## bismuth indate in R3c, #161
r2SCAN results
computed Eg: 3.54 eV

## sodium trifluorostannate in Pnma, #62
HSE06 results
computed Eg^dir: 4.98 eV

## CaBi2O6 in P-31m
DD-r²SCANH with spin-orbit coupling results
difference between the lowest direct and fundamental band gaps (E_dir − Eg) in DD-r2SCANH: 0.17 eV

## Al5AgCs2Sb6 in P-4m2, #115, temperature: 300
Boltzmann equation in PET-MAD, on a structure that the potential relaxed and DFT didn't results
MLIP-BTE lattice thermal conductivity κL in the best-conducting direction at 300 K: 1.38 W/(m K)
lowest principal lattice thermal conductivity (LTC) at 300 K from a phonon BTE calculation with a machine learning potential (MLP): 1.27 W/(m K)
anisotropy factor κ_lat(max)/κ_lat(min) at T = 300 K from the BTE with MLIP force constants: 1.09
orientation-averaged phonon thermal conductivity at 300 K excluding phonon-isotope scattering (BTE with MLIP force constants): 1.31 W/(m K)
off-diagonal fraction κOD/κL at 300 K (phonon Boltzmann transport, MLFF): 6.29 %
4ph share of the total scattering rate of heat-carrying phonons at 300 K (phonon BTE with an ML potential): 23.8 %

## AgKSe2 in Imma, #74
r²SCAN+rVV10 results
mass per unit volume: 4.98 g cm⁻³
cohesion energy: 2.85 eV per atom
DOS(EF): 0.451 per eV per atom

## NiZn4S5 in C2, #5
r2SCAN results
V/N: 19.2 A^3/atom

## Bi2La2O7 in Fd-3m, #227
r2SCAN results
remark: the magnetic order is undecided
net magnetization: 0.04 μ_B/atom

## ZnPd3 in P4/mmm, #123
LDA results
E_form: -0.34 eV per atom

## Ag9Ti4C3 in R-3m, #166
a learned potential, at 300 K with vibrations, on a structure that the potential relaxed and DFT didn't results
V(300 K) from an ML potential including phonons: 14.87 A^3/atom

## RuRhAl2 in Fm-3m, spin-orbit: if heavy
r2SCAN results
lowest principal value of ρe-ph at 300 K from r2SCAN with any correction for spin-orbit interaction: 2.72 μΩ-cm
resistivity along the most resistive direction divided by that along the least resistive (r²SCAN, any spin-orbit correction included): 1.00
phonon contribution to the resistivity at 77 K from Ziman's formula with the r2SCAN functional and any spin-orbit coupling (SOC) correction: 0.28 μΩ-cm
(1/ρ)(dρ/dT) of the phonon-limited resistivity at 300 K in r2SCAN with any SOC correction: 0.398 % per K
Drude relaxation time at 300 K (r2SCAN, with any spin-orbit correction): 43.1 fs
ωp (r2SCAN + SOC correction, if any): 6.46 eV

## Mo2W6V3(51-2) surface in C2/m, #12
r2SCAN results
surface energy γ: 3.59 J m-2

## TiOSe(310) surface in I4/m, #87
r²SCAN+rVV10 results
vacuum work function: 5.49 eV